DFT results

Zn_W point defect in suspended monolayer 2H-WS₂ by HSE06 (remark: a lower bound, as the guest's own compounds aren't counted; not checked against measurements) => formation energy E_f of the neutral defect in the W-rich limit, relative to hcp Zn 5.48 eV, formation energy E_f of the neutral defect in the S-rich limit, relative to hcp Zn 2.74 eV
monoclinic hafnium oxide [P2₁/c, No. 14], copper-on-hafnium substitution (Cu_Hf), charge -1, spin 1, about C1 symmetry, nucleus: O with 1 Cu at 1.92 Å and 2 Hf at 2.03 to 2.10 Å, 1.92 Å from the atom with the most spin, mean of 2 alike by PBEsol on HSE06 geometries (remark: the ground state is unsure) => ¹⁷O isotropic hyperfine coupling constant -28.5 MHz, axial component of the ¹⁷O hyperfine tensor, (A∥ − A_iso)/2 -14.1 MHz, nuclear quadrupole coupling constant of ¹⁷O -4.66 MHz, N↑ − N↓ in the atom's Voronoi cell 0.182 electrons
a-InGaZnO (In:Ga:Zn = 3:1:2), In atom (bonded to 6 O at 2.10 to 2.59 Å), non-defective cell, melt-quench realization 1 by HSE06 on r²SCAN geometries (remark: such values missed their lab check, which had only other elements; a learned potential made the glass) => ¹¹⁵In C_Q -263 MHz
change from six-coordinate octahedral [HfF(OH)₄(H₂O)]⁻ to five-coordinate trigonal bipyramidal [HfF(OH)₄]⁻ in water (both spin singlets), stoichiometry completed with H₂O(l) by r²SCAN-D4/SMD//B3LYP-D4 with no outer waters (remark: not checked against measurements) => ΔG°(25 °C) 8.6 kJ mol⁻¹
ZnO (space group P63mc) doped with 1.2×10²¹ cm⁻³ Nb (2.78% of the Zn sublattice), periodic array of neutral dopants, at the undoped r2SCAN lattice, site symmetry m, no spin-orbit coupling by LAK on r²SCAN geometries (remark: not checked against measurements; another form is close in energy, and other methods may prefer it) => magnetic moment per impurity atom 1.89 μB, Nb local moment 1.42 μB, magnetic moment on the nearest neighbors of Nb 0.10 μB
loss of NiPr₂ from SiH₃(NiPr₂) to give SiH₃ in the gas phase by ωB97M-V//ωB97X-D3(BJ) (remark: not checked against measurements) => energy required to break the bond at T = 0 K 3.79 eV
Si(100)-(2×1), with one H on each dimer atom, reaction Hf(MeCp)2Me2 → Hf(MeCp)2Me* + Me* (opening one of the surface's Si-Si bonds; Hf(MeCp)2Me2 = dimethylbis(methylcyclopentadienyl)hafnium), 1.18 nm² cell, gas at 10 Pa by transition-state theory on optB88-vdW//r²SCAN+rVV10 (remark: r2SCAN+rVV10 missed its lab check on sticking probabilities; a lower path may exist; a structure isn't fully relaxed; crowded by its periodic images; with estimated vibrations) => log10(k/s⁻¹) from the adsorbed state at 250 °C -6.1
a-TiO₂ (4.1 OH/nm²), reaction O-H* + Hf(NMe2)4 → O-Hf(NMe2)3* + HNMe2 (Hf(NMe2)4 = tetrakis(dimethylamido)hafnium) at a full inhibitor layer of trimethoxy(propyl)silane (bound by Si(nPr)(OMe)3 + H* → SiC5H13O2* + CH4O; 2.0 per nm²), less one molecule per cell,, 1.46 nm² supercell, gas pressure 10 Pa by transition-state theory on HSE06-D3(BJ)//r²SCAN+rVV10 (remark: not checked against measurements; from a constrained structure, not a true saddle; one patch of a glass that a learned potential made; with estimated vibrations) => log10 of net reaction events per site per second at 150 °C, disregarding competing reactions 3.9, log10 of net reaction events per site per second at 250 °C, disregarding competing reactions 2.3, log10 of net reaction events per site per second at 350 °C, disregarding competing reactions 1.0
gaseous Se(OH)(OEt), name: ethoxo(hydroxo)selenium by binary-encounter-Bethe (BEB) theory on Hartree-Fock orbitals with an ωB97M-V threshold (remark: not checked against measurements) => peak electron-impact TICS 12.1 Å², electron impact energy at maximum σ_ion 80 eV
C (carbon) [Fd3̄m, No. 227], nitrogen-nitrogen pair (N_C–N_C), charge 0, atom: C with 4 C at 1.52 to 1.55 Å, 2.3 Å from the defect by r²SCAN ΔSCF (remark: such values missed their lab check) => C 1s binding energy shift with respect to the pristine bulk -0.21 eV, initial-state C 1s binding-energy shift with respect to the pristine crystal -0.21 eV, final-state contribution to the C 1s core-level shift relative to the perfect crystal 0.00 eV
IrAl [Pm-3m], O trapped at a vacancy of Ir, O next to 4 Al and 1 Ir by r2SCAN (remark: not checked against measurements; the real crystal is probably full of vacancies, unlike this ideal one) => interstitial O–vacancy binding energy without zero-point correction (positive = attractive) 2.79 eV, interstitial O–vacancy binding energy including zero-point energy (positive = attractive) 2.83 eV
Ga-Zn-O in the amorphous phase (Ga:Zn at. ratio 2:1), O atom (bonded to 2 Ga and 1 Zn; 3.07 Å from the defect) at interstitial H (charge -1; as H on metal; nearest metals Ga at 1.6 Å, Ga at 1.9 Å, Ga at 2.6 Å, Zn at 2.7 Å and Zn at 3.2 Å) by HSE06 on r²SCAN geometries (remark: such values missed their lab check; a learned potential made the glass; usually not the lowest form at this charge) => ¹⁷O QCC (C_Q) 5.62 MHz
the gas-phase reaction BMe2(NEtMe) → BMe(NEtMe) + Me by r²SCAN-D4//PBE0-D3(BJ) (remark: not checked against measurements) => bond dissociation enthalpy (BDE) at 298 K 391.0 kJ mol⁻¹
splitting of a free CHClBrI molecule into neutral CHClI and Br fragments by ωB97M-V//ωB97X-D3(BJ) (remark: not checked against measurements) => energy required to break the bond at T = 0 K 2.45 eV
gas-phase dissociative ionization e⁻ + HfCp2F2 → HfCp2F⁺ + F + 2 e⁻ by PBE0-D3(BJ)//ωB97X-D3(BJ) (remark: not checked against measurements) => E_th (thermochemical, 0 K) 11.89 eV
the aqueous oxidation of the Ge-Si bond of Ge(SiH3)(OH)2-SiH3 (a cluster model of SiGe) by H2O2, 6 further explicit waters, etchant at 1 mol/L, multistep oxidation by LC-ωPBE-D3(BJ)/SMD//B3LYP-D4 (remark: this method missed its lab check; no saddle was found, so a constrained structure stands in for it) => free energy of the second transition state (Ge–Si bond breaking) relative to the isolated reactants at 25 °C 75.5 kJ mol⁻¹